| crystal | theory | remark | segregation energy from the same defect in bulk TaN (negative if bound) [eV] |
|---|---|---|---|
| (0001) twin-boundary diffusion of the Ta vacancy in WC-type TaN | r2SCAN | not checked against measurements | -1.00 |